DFT results

| formula | case | functional | length of the newly formed Al–O bond in the product [Å] |
|---|---|---|---|
| hydroxylated monoclinic HfO₂ (1̄11) with terminal and bridging OH densities of 2.3 and 2.3 nm⁻² respectively | reaction O-H* + AlHMe2 → O-AlMe2* + H2 (first ligand exchange), 1.31 nm² cell | r²SCAN+rVV10 | 1.77 |